First-principles data

At the r²SCAN-D4//ωB97X-D3(BJ) level, vapor-phase GaCl(PH3) splitting into neutral GaCl and PH3 fragments (remark: not checked against measurements) shows a BDE(0 K) of 0.16 eV.

At the CCSD(T)//ωB97X-D3(BJ) level, the gas-phase dissociation Rh(C4H6) → Rh + 1,3-C4H6 (ligand: butadiene) (remark: not checked against measurements; some of this molecule's thresholds have a large triples correction; a ground state's spin is unsure; an atom's spin-orbit lowering may be too small) shows a BDE(0 K) of 2.15 eV.

According to CCSD(T)//ωB97X-D3(BJ), the gas-phase dissociation AsH2(NHtBu) → AsH2 + NHtBu (remark: not checked against measurements) has a BDE(0 K) of 2.52 eV.

According to PBE0-D3(BJ)//ωB97X-D3(BJ), the InO + O channel of gas-phase InO2 dissociation (remark: not checked against measurements) has a BDE(0 K) of 2.32 eV.

According to r²SCAN-D4//ωB97X-D3(BJ), the gas-phase dissociation tfac → CH3C(O)CHCO + CF3 (parent molecule: the neutral radical of the trifluoroacetylacetonato ligand) (remark: not checked against measurements) has a BDE(0 K) of 1.09 eV.

At the PBE0-D3(BJ)//ωB97X-D3(BJ) level, the gas-phase dissociation Sr(C5Me5)2 → Sr(C5Me5) + C5Me5 (remark: not checked against measurements) shows a BDE(0 K) of 3.26 eV.

According to PBE0-D3(BJ)//ωB97X-D3(BJ), the Zn(OH) + Cl channel of gas-phase ZnCl(OH) dissociation (remark: not checked against measurements) has a BDE(0 K) of 4.42 eV.

At the r²SCAN-D4//ωB97X-D3(BJ) level, the gas-phase dissociation SnH2(OH)2 → SnH2(OH) + OH (remark: not checked against measurements) shows a BDE(0 K) of 3.79 eV.

At the B2GP-PLYP-D3(BJ)//ωB97X-D3(BJ) level, the MoF4(NCO) + F channel of gas-phase MoF5(NCO) dissociation (remark: not checked against measurements) shows a BDE(0 K) of 3.69 eV.

At the PBE0-D3(BJ)//ωB97X-D3(BJ) level, the OsO + F channel of gas-phase OsOF dissociation (remark: not checked against measurements; a ground state's spin is unsure; lacks the spin-orbit correction) shows a BDE(0 K) of 5.52 eV.

At the r²SCAN-D4//ωB97X-D3(BJ) level, the gas-phase dissociation CH2NHMe → CH3NHCH + H (parent molecule: methylaminomethyl radical) (remark: not checked against measurements) shows a BDE(0 K) of 3.20 eV.

According to B2GP-PLYP-D3(BJ)//ωB97X-D3(BJ), the TaOBr + O channel of gas-phase TaO2Br dissociation (remark: not checked against measurements; a ground state's spin is unsure) has a BDE(0 K) of 7.11 eV.

According to PBE0-D3(BJ)//ωB97X-D3(BJ), the gas-phase dissociation PtCl2(CO) → PtCl2 + CO (remark: not checked against measurements) has a BDE(0 K) of 1.74 eV.

According to r²SCAN-D4//ωB97X-D3(BJ), the Co(OH) + O channel of gas-phase CoO(OH) dissociation (remark: not checked against measurements) has a BDE(0 K) of 4.95 eV.

At the PBE0-D3(BJ)//ωB97X-D3(BJ) level, the gas-phase dissociation SbMe2(iPr) → SbMe2 + iPr (remark: not checked against measurements) shows a BDE(0 K) of 2.14 eV.

At the B2GP-PLYP-D3(BJ)//ωB97X-D3(BJ) level, vapor-phase Hf(OH)2 splitting into neutral Hf(OH) and OH fragments (remark: not checked against measurements) shows a BDE(0 K) of 5.68 eV.

According to ωB97M-V//ωB97X-D3(BJ), the FeF(CO)3 + F channel of gas-phase FeF2(CO)3 dissociation (remark: not checked against measurements; a ground state's spin is unsure) has a BDE(0 K) of 4.23 eV.

At the CCSD(T)//ωB97X-D3(BJ) level, the gas-phase dissociation Se(OMe)2 → Se(OMe) + OCH3 (remark: not checked against measurements) shows a BDE(0 K) of 2.51 eV.

At the ωB97M-V//ωB97X-D3(BJ) level, vapor-phase BH2(OH) splitting into neutral BH2 and OH fragments (remark: not checked against measurements) shows a BDE(0 K) of 6.52 eV.

According to ωB97M-V//ωB97X-D3(BJ), the gas-phase dissociation ZrCl3(NEtMe) → ZrCl3 + NEtMe (remark: not checked against measurements) has a BDE(0 K) of 3.83 eV.

According to CCSD(T)//ωB97X-D3(BJ), vapor-phase SbH2(NH2) splitting into neutral SbH2 and NH2 fragments (remark: not checked against measurements) has a BDE(0 K) of 2.55 eV.

At the PBE0-D3(BJ)//ωB97X-D3(BJ) level, the gas-phase dissociation SiMe2F2 → SiMe2F + F (remark: not checked against measurements) shows a BDE(0 K) of 6.75 eV.

At the ωB97M-V//ωB97X-D3(BJ) level, the gas-phase dissociation HfCp2Cl → HfCpCl + Cp (remark: not checked against measurements; a ground state's spin is unsure; spin-contaminated) shows a BDE(0 K) of 4.52 eV.

According to B2GP-PLYP-D3(BJ)//ωB97X-D3(BJ), vapor-phase SeCl(SH) splitting into neutral SeCl and SH fragments (remark: not checked against measurements) has a BDE(0 K) of 2.33 eV.

According to CCSD(T)//ωB97X-D3(BJ), the SbBr2 + O channel of gas-phase SbOBr2 dissociation (remark: not checked against measurements) has a BDE(0 K) of 2.91 eV.

At the B2GP-PLYP-D3(BJ)//ωB97X-D3(BJ) level, the gas-phase dissociation GeMe(CF3) → GeMe + CF3 (remark: not checked against measurements) shows a BDE(0 K) of 2.76 eV.

According to ωB97M-V//ωB97X-D3(BJ), the Sn(NH2)3 + F channel of gas-phase SnF(NH2)3 dissociation (remark: not checked against measurements) has a BDE(0 K) of 5.03 eV.

At the CCSD(T)//ωB97X-D3(BJ) level, vapor-phase ZrCl3(OSiH3) splitting into neutral ZrCl3 and SiH3O fragments (remark: not checked against measurements) shows a BDE(0 K) of 5.82 eV.

At the r²SCAN-D4//ωB97X-D3(BJ) level, the gas-phase dissociation ZnEt2(SMe2) → ZnEt2 + Me2S (remark: not checked against measurements) shows a BDE(0 K) of 0.32 eV.

According to B2GP-PLYP-D3(BJ)//ωB97X-D3(BJ), the gas-phase dissociation HfH(NMe2)3 → Hf(NMe2)3 + H (remark: not checked against measurements) has a BDE(0 K) of 3.51 eV.

According to B2GP-PLYP-D3(BJ)//ωB97X-D3(BJ), the VH2 + H channel of gas-phase VH3 dissociation (remark: not checked against measurements) has a BDE(0 K) of 2.13 eV.

At the ωB97M-V//ωB97X-D3(BJ) level, the gas-phase dissociation YCl3(NCMe) → YCl2(NCMe) + Cl (NCMe: acetonitrile) (remark: not checked against measurements) shows a BDE(0 K) of 5.23 eV.